Simulation summary

chalcopyrite GaAlN2, (101)-oriented surface, terminated by a half-occupied layer of N, with Ga beneath, from the bulk band edges
functional: HSE06 hybrid DFT
CBM depth below vacuum: 3.09 eV

zinc titanium nitride (ZnTiN2) (Pna2_1, orthorhombic), (010)-oriented surface, ZnTiN2-terminated, with ZnTiN2, pattern: 2 of 2 that end so beneath, from the bulk band edges
functional: HSE06 hybrid DFT
CBM depth below vacuum: 1.72 eV

PrB3O6 (C2/c), (110) surface, ending in O over O and B, from the bulk band edges
functional: HSE06 hybrid DFT
remark: 4f levels left out
CBM depth below vacuum: 1.43 eV

Al2MoO6 (P42/mnm), (101) surface, ending in O over Al, O, O and Mo, from the bulk band edges
functional: r2SCAN meta-GGA
CBM depth below vacuum: 5.67 eV

wurtzite BeO (P63mc), (21-30) surface, ending in BeO over BeO, from the bulk band edges
functional: r2SCAN meta-GGA
CBM depth below vacuum: -0.91 eV
observed: BeO (P63mc): electron affinity = 1.5 eV

zinc arsenate (Zn3(AsO4)2) (P2_1/c, monoclinic), (011)-oriented surface, terminated by O (out of AsO), with Zn, O, As (out of AsO) and O beneath, from the bulk band edges
functional: HSE06 hybrid DFT
CBM depth below vacuum: 4.64 eV

tetragonal yttrium niobate (I4_1/a, tetragonal), (001)-oriented surface, terminated by 2 O, with YNb beneath, from the bulk band edges
functional: HSE06 hybrid DFT
CBM depth below vacuum: 3.01 eV

α-calcium borohydride (Fddd, orthorhombic), (001)-oriented surface, terminated by 2 H, with BH2 beneath, from the bulk band edges
functional: r2SCAN meta-GGA
CBM depth below vacuum: 2.43 eV

CaBiO(PO4) (P-1, triclinic), (010)-oriented surface, O-terminated, with P beneath, from the bulk band edges
functional: r2SCAN meta-GGA
CBM depth below vacuum: 3.64 eV

zinc silicate-III (Pnma, orthorhombic), (011)-oriented surface, O-terminated, with Zn, O and ZnO beneath, from the bulk band edges
functional: r2SCAN meta-GGA
CBM depth below vacuum: 4.14 eV

Ba4Zr3TiO12 (P4/mmm, tetragonal), (101)-oriented surface, terminated by a half-occupied layer of BaO, with TiO2 beneath, from the bulk band edges
functional: HSE06 hybrid DFT
CBM depth below vacuum: 2.86 eV

CaIrO3-type ferric oxide, (011)-oriented surface, O-terminated, with O and O beneath, from the bulk band edges
functional: HSE06 hybrid DFT
CBM depth below vacuum: 5.32 eV
observed: Fe2O3 (α, R-3c): electron affinity = 4.5 eV

Cu2NiO3 (Pmmn, orthorhombic), (100)-oriented surface, Cu2NiO3-terminated, with Cu2NiO3 beneath, from the bulk band edges
functional: HSE06 hybrid DFT
CBM depth below vacuum: 2.42 eV

EuDyCuS3 (Pnma, orthorhombic), (001)-oriented surface, terminated by a half-occupied layer of Eu, with S beneath, from the bulk band edges
functional: r2SCAN meta-GGA
remark: 4f levels left out
CBM depth below vacuum: 2.20 eV

Ca3Cu2O4Br2 (I4/mmm, tetragonal), (001)-oriented surface, Br-terminated, with Ca beneath, from the bulk band edges
functional: r2SCAN+rVV10
CBM depth below vacuum: 5.52 eV

K6CdO4 (P6_3mc, hexagonal), (11-20)-oriented surface, terminated by K (out of KO), with O (out of KO) and K beneath, from the bulk band edges
functional: r2SCAN meta-GGA
CBM depth below vacuum: -0.08 eV

AgBSe2 (I-42d, tetragonal), (101)-oriented surface, Ag-terminated, with Se beneath, from the bulk band edges
functional: HSE06 hybrid DFT
CBM depth below vacuum: 2.61 eV

Ga4NbO8 (C2/m, monoclinic), (20-1)-oriented surface, O-terminated, with Ga beneath, from the bulk band edges
functional: HSE06 hybrid DFT
CBM depth below vacuum: 4.93 eV

CsUVO6 (P2_1/c, monoclinic), (021)-oriented surface, terminated by a half-occupied layer of O, with Cs beneath, from the bulk band edges
functional: HSE06 hybrid DFT
CBM depth below vacuum: 3.26 eV

SrScSi4N7 (P6_3mc, hexagonal), (10-10)-oriented surface, N-terminated, with SrSi (out of SrScSi), 2 N, Sc (out of SrScSi), 2 Si, 2 N and Si2N3 beneath, from the bulk band edges
functional: r2SCAN meta-GGA
CBM depth below vacuum: 0.83 eV

SbAsSe3 (P2_1/m, monoclinic), (113)-oriented surface, Se-terminated, with SbAsSe, Se and Se beneath, from the bulk band edges
functional: r2SCAN+rVV10
CBM depth below vacuum: 4.87 eV

melilite-type Ca2ZnSi2O7, (101)-oriented surface, terminated by O (out of 3 O), with Ca, 2 O (out of 3 O) and Si beneath, from the bulk band edges
functional: HSE06 hybrid DFT
CBM depth below vacuum: 1.52 eV

CuAlCOCl4 (P-1, triclinic), (010)-oriented surface, terminated by a half-occupied layer of Cl, with O beneath, from the bulk band edges
functional: HSE06 hybrid DFT
CBM depth below vacuum: 2.59 eV

gadolinium molybdate (Gd2Mo3O12) (P-42_1m, tetragonal), (101)-oriented surface, O-terminated, with O and O beneath, from the bulk band edges
functional: HSE06 hybrid DFT
CBM depth below vacuum: 3.34 eV

chalcopyrite MgSnAs2, (001)-oriented surface, terminated by a half-occupied layer of As, with MgSn beneath, from the bulk band edges
functional: HSE06 hybrid DFT
CBM depth below vacuum: 4.24 eV

Sr5In2P6 (Pbam, orthorhombic), (010)-oriented surface, P-terminated, with Sr, In and P beneath, from the bulk band edges
functional: r2SCAN+rVV10
CBM depth below vacuum: 3.11 eV

Sn2WO5 (P21/c), (010) surface, ending in O over Sn, from the bulk band edges
functional: HSE06 hybrid DFT
CBM depth below vacuum: 3.63 eV

Sr14Al8Ge3 (R-3, rhombohedral), (10-11)-oriented surface, terminated by Sr2Al (out of Sr3Al2), with Al beneath, from the bulk band edges
functional: HSE06 hybrid DFT
CBM depth below vacuum: 2.86 eV

C4H4BrCsN2O3 (P2_1/c, monoclinic), (100)-oriented surface, Br-terminated, with CsO beneath, from the bulk band edges
functional: HSE06 hybrid DFT
CBM depth below vacuum: 2.17 eV

C6H3Li2N3O7 (P21), (10-1) surface, ending in H (out of LiH) over H (out of NH), CO (out of LiCO2N), CH, half a plane of O, LiON (out of LiCO2N), C, O, N (out of NH), CON, Li (out of LiH) and O, from the bulk band edges
functional: r2SCAN+rVV10
CBM depth below vacuum: 3.76 eV

TiWO4 (P2/m, monoclinic), (001)-oriented surface, O-terminated, with Ti, O, O, Ti, O, O and W beneath, from the bulk band edges
functional: r2SCAN+U
CBM depth below vacuum: 5.24 eV

Pb3O(OH)2I2 (C2/m), (100) surface, ending in I over Pb, from the bulk band edges
functional: HSE06 hybrid DFT
CBM depth below vacuum: 3.36 eV